Simulation summary

| Formula | Symmetry | System | Method | Computed widest band gap in the vicinity of the Fermi level [eV] | Computed electronic gap between occupied and empty levels [eV] | experiment |
|---|---|---|---|---|---|---|
| Zn2SeTe | P-4m2 | Bi substituting for Te, 1 in 8 | GGA-PBE | 0.638 | 0.000 | undoped ZnSe0.5Te0.5 (alloy, F-43m): band gap 2.3 eV |